DFT results

amorphous InGaZnO₄, O atom (bonded to 3 Ga; 2.57 Å from the defect) at an O vacancy holding two H (charge 0; as two H on metals; the missing O was bonded to 1 In, 1 Ga and 1 Zn; nearest metals Ga at 1.8 Å, Zn at 2.2 Å, In at 2.3 Å, Zn at 2.8 Å and Ga at 3.6 Å)
functional: LAK on r2SCAN geometries
remark: such values missed their lab check; a learned potential made the glass; includes a lasting rearrangement of the glass
¹⁷O C_Q: 5.19 MHz

amorphous InGaZnO_x (In/Ga/Zn molar ratio 1/3/2), O atom (bonded to 3 In and 1 Zn; 3.36 Å from the defect) at an O vacancy (charge +2; the missing O was bonded to 1 In, 1 Ga and 1 Zn; nearest metals In at 2.4 Å, Zn at 2.4 Å, Ga at 3.2 Å, Ga at 3.3 Å and In at 3.4 Å)
functional: LAK on r2SCAN geometries
remark: such values missed their lab check; a learned potential made the glass; includes a lasting rearrangement of the glass
¹⁷O C_Q: -3.07 MHz

amorphous InGaZnO_x (In/Ga/Zn molar ratio 1/1/2), O atom (bonded to 1 In and 2 Zn at 1.89 to 2.03 Å), defect-free, melt-quenched sample 5
functional: r²SCAN
remark: such values missed their lab check; a learned potential made the glass
¹⁷O C_Q: 4.42 MHz
quadrupole asymmetry parameter η: 0.30

amorphous In₂O₃, O atom (bonded to 3 In; 3.52 Å from the defect) at an O vacancy (charge 0; the missing O was bonded to 4 In; nearest metals In at 1.6 Å, In at 1.8 Å, In at 2.4 Å, In at 2.5 Å and In at 3.7 Å)
functional: LAK on r2SCAN geometries
remark: such values missed their lab check; a learned potential made the glass
¹⁷O C_Q: 3.95 MHz

amorphous In-Ga-Zn oxide (In:Ga:Zn = 5:1:3), O atom (bonded to 2 In and 1 Zn; 1.71 Å from the defect) at interstitial H (charge +1; as a hydroxyl; nearest metals Zn at 2.4 Å, In at 2.6 Å, Ga at 2.6 Å, In at 2.8 Å and In at 3.1 Å)
functional: LAK on r2SCAN geometries
remark: such values missed their lab check; a learned potential made the glass; the sign means little, as η is near 1
¹⁷O C_Q: 4.17 MHz

amorphous In-Ga-Zn oxide (In:Ga:Zn = 2:1:1), O atom (bonded to 2 In and 2 Ga; to 1 In and 2 Ga without the defect; 2.58 Å from the defect) at interstitial H (charge -1; as H on metal; nearest metals Ga at 1.8 Å, In at 2.1 Å, Zn at 2.6 Å, Zn at 2.7 Å and In at 3.0 Å)
functional: r²SCAN
remark: such values missed their lab check; a learned potential made the glass; usually not the lowest form at this charge
¹⁷O C_Q: 4.37 MHz
quadrupole asymmetry parameter η: 0.43

amorphous In-Ga-Zn oxide (In:Ga:Zn = 2:2:1), O atom (bonded to 2 In, 1 Ga and 1 Zn; 3.39 Å from the defect) at interstitial H (charge -1; as H on metal; nearest metals Zn at 1.6 Å, In at 2.1 Å, Ga at 2.7 Å, In at 2.8 Å and In at 3.3 Å)
functional: HSE06 on r2SCAN geometries
remark: such values missed their lab check; a learned potential made the glass; usually not the lowest form at this charge; includes a lasting rearrangement of the glass
¹⁷O C_Q: 2.27 MHz

amorphous oxide of In and Zn in the atomic ratio 5:1, O atom (bonded to 3 In and 1 Zn; 3.81 Å from the defect) at interstitial H (charge +1; as a hydroxyl; nearest metals In at 2.4 Å, In at 2.5 Å, In at 2.6 Å, In at 2.8 Å and In at 3.3 Å)
functional: HSE06 on r2SCAN geometries
remark: such values missed their lab check; a learned potential made the glass
¹⁷O C_Q: -1.22 MHz